At the PBEsol on HSE06 bands with spin–orbit coupling level, BSe (R-3m) (at 0.5 GPa) (remark: doubtful) shows a hole mobility at 300 K averaged over x, y and z of 360.1 cm²/Vs and a 300 K hole mobility along the crystallographic c axis of 623.9 cm²/Vs. At the AK13 level, BaMg$_{7}$O$_{8}$ (barium magnesium oxide) (P$\bar{6}$m2) shows a harmonic mean of the directional hole effective masses of 1.468 mₑ. At the N12 level, Cd2OSe (P3m1) (at 1 GPa) shows a lowest Γ-point phonon frequency excluding acoustic modes (imaginary reported as negative) of 28.15 1/cm. According to DFT-r2SCAN, Ca$_{2}$BaPAs (P4mm) (remark: doubtful) has a harmonic mean of the directional hole effective masses of 1.624 mₑ. At the DFT-PBEsol level, Ta2Co (I4/mcm) shows a near-Fermi-level density of states (DOS, window half-width ≈ 0.2 eV) of 0.830 states/eV per atom. At the PBEsol+SOC level, Sc2NbVSi2 (P-4m2) shows a near-Fermi-level density of states (DOS, window half-width ≈ 0.4 eV) of 0.823 states/eV per atom and a maximum absolute local orbital moment of 0.001 Bohr magnetons. According to TM, PdInSn (F-43m) has a mean atomic volume of 22 Å³ per atom. At the DFT-PBEsol level, Ti3GaC (Cmcm) (-2.4% uniaxial strain along [001]) shows a near-Fermi-level density of states (DOS, window half-width ≈ 0.2 eV) of 0.688 states/eV per atom, an elastic strain energy of 7.791 meV atom⁻¹ and a uniaxial stress σ (positive in tension) of -7.657 GPa. At the DFT (LDA) level, intermetallic MnFe (Pmmn) shows a mean atomic volume of 10 Å³ per atom. At the HSEsol level, Sc$_{6}$YInO$_{12}$ (scandium yttrium indium oxide) (R$\bar{3}$) shows a calculated direct band gap of 6.154 eV, a harmonic mean of the directional hole effective masses of 2.162 mₑ, a VRH shear modulus G of 79.62 GPa, a modulus of elasticity (Hill average) of 209.1 GPa, a C$_{11}$ of 297.8 GPa and a C$_{12}$ of 114.1 GPa. According to DFT-HSE06, MgCdZn4Te6 (P3m1) has a calculated direct band gap of 1.885 eV. According to LDA+U, AgCuF6 (P312) (+3.6% shear strain between [11-20] and [1-100]) (remark: doubtful: a missing or small moment may come from starting with too little spin, or none) has a largest on-site spin moment of 0.000 Bohr magnetons, an elastic strain energy of 0.962 meV atom⁻¹ and a τ$_{shear}$ of 0.747 GPa. According to DFT-PBEsol, YTaAs (I4/mmm) (+0.75% biaxial strain in the (001) plane) has a lowest Γ-point phonon frequency excluding acoustic modes (imaginary reported as negative) of 119.3 1/cm. At the DFT-r2SCAN level, intermetallic SrAgZnGa (R3m) shows a near-Fermi-level density of states (DOS, window half-width ≈ 0.2 eV) of 0.480 states/eV per atom and an avg. Fermi velocity v$_{F}$ of 5.816 10⁵ m/s. According to DFT-r2SCAN, CsK$_{4}$H$_{5}$ (cesium potassium hydride) (C2/m) (ε$_{biax}$ = -1% in the (001) plane) has a lowest Γ-point phonon frequency excluding acoustic modes (imaginary reported as negative) of 45.80 1/cm, an orientationally averaged electronic relative permittivity ε$_{r}$,∞ of 2.681 and a static refractive index n(0) averaged over directions of 1.637. According to DFT-PBEsol, Lu$_{3}$GeS$_{2}$ (P$\bar{3}$m1) (fixed Sc$_{3}$GeS$_{2}$ cell) has a bulk resistivity at room temperature of 34 μΩ·cm.